Computed values

- Ir(111), with a quarter layer of O in fcc hollows (2×2), Cl atom (bonded to B, and to Ir of the surface; one of 2 alike) of intact adsorbed BCl3, coverage 0.98 per nm²: r2SCAN+rVV10 (remark: partly dissociated, with a bond stretched by over 18%; a bond of the surface opens) bond length Cl-B 2.11 Å, bond length Cl-Ir (to the surface) 2.38 Å, height above the adsorbate-free surface's top heavy atom 1.1 Å
- a-SiO2 (4.1 OH/nm²), Cl atom (bonded to B; accepting an H bond from O; one of 3 alike) of intact adsorbed BCl3, coverage 0.69 × 10¹⁴ cm⁻²: r2SCAN+rVV10 (remark: one small patch, and a learned potential made the glass; the surface is metastable, as it has a lower form) bond length Cl-B 1.83 Å, hydrogen-bond length from H to its acceptor (accepted from O) 2.48 Å, height above the adsorbate-free surface's top heavy atom 2.3 Å
- clean (0001) face of Al2O3 in the alpha phase, Cl atom (bonded to B) of intact adsorbed BCl3, coverage 0.73 × 10¹⁴ cm⁻²: r2SCAN+rVV10 (remark: at best metastable, as a reacted form is lower; a bond of the surface opens) bond length Cl-B 1.92 Å, height above the adsorbate-free surface's top heavy atom 2.4 Å